PBEsol predicts that Si: silicon with 1 C and 1 Si added, in charge state +2, structure 22f941 has an energy relative to the starting structure of -0.17 eV.